First-principles data

clean W(110), tetrakis(dimethylamido)hafnium adsorbed on a full inhibitor layer of isopropanol (bound by iPrOH → C3H7O* + ½ H2; 4.0 per nm²), A = 1.48 nm² per cell by r2SCAN+rVV10 (remark: not checked against measurements) -> adsorption energy for molecular (undissociated) adsorption, negative if favorable -0.74 eV
C-for-Si substitution at the (011) twin interface in TiSi₂ with the C54 structure, on the Si site 1.5 Å from the boundary plane, 1 solute atom per 1.13 nm², a < b < c setting by r²SCAN (remark: not checked against measurements) -> segregation energy from substitutional solution in the TiSi₂ bulk (negative when the solute is bound) -0.14 eV
isolated neutral N–Xe atom pair, lowest potential curve found, separated-atom asymptote set to zero by scalar-relativistic ωB97M-V (remark: not checked against measurements) -> two-body interaction energy at 0.5 Å separation 789.4 eV, two-body interaction energy at 0.6 Å separation 452.6 eV, two-body interaction energy at 0.7 Å separation 276.2 eV, two-body interaction energy at 0.8 Å separation 177.2 eV, two-body interaction energy at 0.9 Å separation 116.3 eV, two-body interaction energy at 1 Å separation 74.38 eV
adsorbate-free Si(100) with buckled Si-Si dimers in a p(2×2) arrangement, O atom (bonded to C, and to Si of the surface) of intact adsorbed acetylacetone (enol), adsorbate coverage of 0.85 per nm² by r2SCAN on r2SCAN+rVV10 geometries (remark: at best metastable, as a reacted form is lower) -> initial-state Bader charge of O (no core hole) -1.40 e, final-state Bader charge of O, including the core-hole charge -0.83 e, change in adsorbate Bader electron population from the ground state to the core-hole state (overestimates electron transfer) 0.24
RuH₂ adsorbed on the (100) facet of RuAl with Al as the terminating layer by rev-vdW-DF2 -> shortest Ru-Al distance (adsorbate Ru, surface Al) 2.51 Å, shortest ruthenium-ruthenium bond from adsorbate to surface 3.02 Å, shortest H-Al distance (adsorbate H, surface Al) 1.76 Å, Ru-H bond length of the adsorbed species 1.74 Å
amorphous SiO2 with 4.1 OH per nm², reaction [CH3O3S]* + MoO2Cl2 → Cl* + [CH3O3S]MoO2Cl at a full inhibitor layer of methanesulfonic acid (bound by MeSO3H + OH* → CH3SO3* + H2O; 3.4 per nm²), less one molecule per cell,, 1.45 nm² cell by rev-vdW-DF2//r2SCAN+rVV10 (remark: not checked against measurements; one patch of a glass that a learned potential made; the slab has a lower form) -> E_TS − E(separated reactants) 0.92 eV, activation energy E_a referenced to the adsorbed state 1.52 eV, adsorbed-product state energy with respect to the isolated reactants -0.30 eV, reaction energy to the fully separated products, referenced to the separated reactants 0.46 eV
Mo(110)-(2×1)-O (θ = 1/2, 3-fold hollow sites), surface Mo atom (bonded to 2 O and 10 Mo, and to C of the adsorbate; 1.0 Å below the adsorbate-free surface's top heavy atom; one of 2 alike) beside intact adsorbed CoCp(CO)2, adsorbate coverage of 0.89 per nm² by r2SCAN ΔSCF on r2SCAN+rVV10 geometries (remark: its lab check passed, but had no case like this) -> Fermi-referenced Mo 3d5/2 XPS binding energy calibrated to a single measured peak 228.22 eV, ΔE_B(Mo 3d5/2) relative to the substrate line 0.32 eV, Mo 3d5/2 core-level shift excluding final-state screening, relative to the same line of the substrate 0.39 eV, core-hole screening contribution to the Mo 3d5/2 BE shift relative to the substrate signal -0.07 eV
cleavage of the CoH₂–Cl bond in gas-phase CoH₂Cl by CCSD(T)//ωB97X-D3(BJ) (remark: not checked against measurements; some of this molecule's thresholds have a large triples correction; a ground state's spin is unsure; a species has a lower, rearranged form) -> 0 K bond dissociation energy 2.61 eV
the reaction Mo(NH2)Cl2* → Mo(NH)Cl2* + H* on Mo/N-terminated β-Mo2N(001) by RPBE//rev-vdW-DF2 (remark: this method puts whole depositions too far uphill) -> reaction energy relative to isolated adsorbed species, without coadsorbate interactions 0.13 eV
the reaction CH3CH(CH2)CH3* → CH3C(CH2)CH3* + H* on Al/Rh-terminated RhAl(110) by rev-vdW-DF2 (remark: not checked against measurements) -> reaction energy relative to isolated adsorbed species, without coadsorbate interactions -0.41 eV
*SiCl₂F₂ → *SiCl₂F + *F on NbSi₂(101̄2) (Si-terminated) by harmonic transition-state theory on r2SCAN+rVV10//rev-vdW-DF2 (remark: the same calculation in rev-vdW-DF2 missed its lab check on barriers) -> log10 of the forward rate constant in s⁻¹ at 200 °C 2.5, log10 of the forward rate constant in s⁻¹ at 300 °C 4.2, log10 of the forward rate constant in s⁻¹ at 400 °C 5.3, log10 of the backward rate constant in site⁻¹ s⁻¹ at 300 °C and unit coverages 1.0, log10 of the reactive sticking coefficient at 300 °C -9.3
Pca2_1 Hf₀.₅Zr₀.₅O₂ (111) slab in vacuum (5 cation layers), polar axis c, Hf and Zr in alternate planes, at +3% biaxial strain, with 1 × (OH⁻ added on the positive face and H⁺ added on the negative face) per 48 Å² cell by r2SCAN+rVV10 (remark: not checked against measurements) -> expansion (+) or contraction (−) of the 1–2 cation layer spacing relative to bulk (numbering starts at the face the polarization points toward) -0.3 %, expansion (+) or contraction (−) of the 2–3 cation layer spacing relative to bulk (numbering starts at the face the polarization points toward) 0.0 %, expansion (+) or contraction (−) of the 3–4 cation layer spacing relative to bulk (numbering starts at the face the polarization points toward) 0.0 %, expansion (+) or contraction (−) of the 4–5 cation layer spacing relative to bulk (numbering starts at the face the polarization points toward) -0.4 %
[SiF₃(OH)(H₂O)] = [SiF₃(OH)₂]⁻ + H⁺ in aqueous solution by r2SCAN-D4/SMD//B3LYP-D4 with no outer waters and a literature proton hydration energy (remark: the same calculation in ωB97M-V/SMD missed its lab check; the method's mean absolute error on like measurements is 4.0 log units) -> −log₁₀ K_a (T = 25 °C) -2.3
gas-phase dissociative attachment (e + TiCl₃(O₂CH) → O₂CH⁻ + TiCl₃) by B2GP-PLYP-D3(BJ)//ωB97X-D3(BJ) (remark: not checked against measurements) -> thermodynamic threshold energy at 0 K 0.69 eV
amorphous InGaZnO_x (In/Ga/Zn molar ratio 2/2/1), Ga atom (bonded to 4 O at 1.81 to 1.89 Å) (the lower in coupling of 2 such), defect-free, melt-quenched sample 6 by r²SCAN (remark: such values missed their lab check; a learned potential made the glass) -> ⁷¹Ga C_Q 16.0 MHz, electric field gradient asymmetry parameter 0.86
interstitial Cl in a non-crystalline In-Ga-Zn mixed oxide (In:Ga:Zn = 1:3:6 by moles of metal), site where it relaxes to chloride at q = -1, with Cl–Zn bonds of 2.28 and 2.34 Å, Fermi level at the CBM, referenced to ½Cl₂ by HSE06 (remark: a learned potential made the glass; not checked against measurements; one site in one model) -> formation energy in charge state -1 -0.86 eV
product complex for the gas-phase protonolysis reaction MoF₆ + H₂O₂ → Mo(OOH)F₅ + HF, multiplicity: singlet by PW6B95-D3(BJ)//ωB97X-D3(BJ) (remark: not checked against measurements) -> relative enthalpy at 298 K (vs. separated reactants) -41.9 kJ mol⁻¹
scandium-rich antiphase boundary in CsCl-type ScAl lying on (2 1 0) with a phase shift of 1/2[1 1̄ 1] by r2SCAN + Landauer transport (remark: this method missed its lab check on pure metals' clean boundaries; without spin, though a magnetic state lies lower) -> resistance-area product 2.87 fΩ m², average reflection probability R 52.4 %, Landauer G/A 0.1825 ×10¹⁵ S/m²
gas-phase dissociative ionization e⁻ + TeMe(NHMe) → TeMe + NHMe⁺ (rearranged) + 2 e⁻ by ωB97M-V//ωB97X-D3(BJ) (remark: not checked against measurements) -> thermodynamic threshold energy at 0 K 7.84 eV
anatase TiO₂, nearest-neighbor W_Ti–V_Ti pair, most stable configuration on the diffusion path by r²SCAN (remark: not checked against measurements) -> relaxation volume in charge state -2 with the Fermi level at the valence band maximum 2.1 Å^3, Ω_rel for q = -2 with E_F at the conduction-band minimum 3.2 Å^3
amorphous Ta2O5 with 4.7 OH per nm², reaction O-H* + Ru(C6H6)(chd) → O-Ru(chd)(C6H6·H)* (Ru(C6H6)(chd) = (benzene)(1,3-cyclohexadiene)ruthenium), 1.27 nm² cell by rev-vdW-DF2//r2SCAN+rVV10 (remark: not checked against measurements; one patch of a glass that a learned potential made; the slab has a lower form) -> energy of the adsorbed products relative to the separated reactants, with surface annealing -0.42 eV
migration of the N atom deeper into NiSi₂ at its Si-terminated (111) surface, θ_N = 2.0 atoms/nm², lowest surface minimum → lowest subsurface minimum ≤ 2.58 Å deep by BEEF-vdW + harmonic transition-state theory on rescaled rev-vdW-DF2 geometries and vibrations (remark: not checked against measurements) -> log₁₀(k/s⁻¹) at 200 °C -0.4, log₁₀(k/s⁻¹) at 300 °C 1.9, log₁₀(k/s⁻¹) at 400 °C 3.5
a Si dangling bond (backed by one Ge, one O and one Si) with added O near the interface of HfO2/SiO2 on Si0.75Ge0.25(001) strained to Si, 0.6 Å into the Si0.75Ge0.25 from interface 1, the upper (001) face of Si0.75Ge0.25 against SiO2 by r²SCAN (remark: one site in one model; the site was built around H, so may be tight; a lower structure may be missing; the passivant also bonds to other atoms; the defect moves or rebonds away from this site; not checked against measurements) -> binding energy E_b referenced to an isolated O atom, positive for a bound state, with the defect charge unchanged at +1 6.37 eV, E_b vs. free O atom (E_F = E_V of Si₀.₇₅Ge₀.₂₅, positive when bound) 6.37 eV
the aqueous cleavage of the Sn-O bond of Sn(CH3)(OH)2-OSn(OH)2CH3 (a cluster model of a tin-oxo resist) by two HF, 3 further explicit waters, etchant at 1 mol/L, its parts already together, a path on which the metal first binds the new group by ωB97M-V/C-PCM//B3LYP-D4 (remark: this method missed its lab check; includes the metal's uptake of water; the metal may hold too few waters; forms with a further bridge, which can be much lower, were left out) -> Gibbs energy of the fourth intermediate relative to the separated reactants (with the bond whole and a new group other than water on the metal, 25 °C) -70.8 kJ/mol, ΔG of TS5 (Sn–O cleavage) vs. separated reactants at 25 °C -43.8 kJ mol⁻¹, ΔG(separated reactants → product complex) at 25 °C -45.4 kJ mol⁻¹